First-principles data

* normal Zn-O bond near the interface of a-SiO2 on a-InGaZnO4, 0.6 Å into the amorphous SiO2 from interface 1, total charge 0, reaction: among the atoms of Zn-O + NH3, a step that breaks In-O, In-O, Zn-O, Zn-O, Zn-O, Si-N and N-H and forms In-O, Zn-N, Zn-O, Zn-N and O-H: HISS (remark: one path at one site in one model; may include a change elsewhere in the stack; not checked against measurements) ΔEIS vs. neutral site + NH3(g) -0.50 eV, energy of the final state with respect to the neutral site plus free NH3 1.90 eV
* a regular Si-Si bond near the interface of nitrided SiO2 on Si(001), 1.2 Å into the Si from interface 1, total charge 0, reaction: Si-Si + NH3 → Si-NH2 + H-Si: r2SCAN+rVV10 (remark: one path at one site in one model; not checked against measurements) ΔEIS vs. neutral site + NH3(g) -0.31 eV, energy of the transition state with respect to the neutral site plus free NH3 1.77 eV, energy of the final state with respect to the neutral site plus free NH3 0.36 eV
* O vacancy near the HfO2/SiO2/Si0.75Ge0.25(001) interface (Si0.75Ge0.25 strained to Si), 0.3 Å into the Si0.75Ge0.25 from interface 1, the upper (001) face of Si0.75Ge0.25 against SiO2, total charge 0, reaction: Si-Si + NH3 → Si-NH2 + H-Si: HSE06 (remark: one path at one site in one model; not checked against measurements) ΔEIS vs. neutral site + NH3(g) -1.68 eV, energy of the transition state with respect to the neutral site plus free NH3 2.14 eV, energy of the final state with respect to the neutral site plus free NH3 0.78 eV
* regular germanium-germanium bond near the interface of GeO2 on Ge(001), 1.1 Å into the Ge from interface 1, total charge 0, reaction: among the atoms of Ge-Ge + NH3, a step that breaks Ge-Ge, Ge-Ge, Ge-N and N-H and forms Ge-H, Ge-N and Ge-H: r2SCAN (remark: one path at one site in one model; not checked against measurements) ΔEIS vs. neutral site + NH3(g) -0.20 eV, energy of the final state with respect to the neutral site plus free NH3 2.40 eV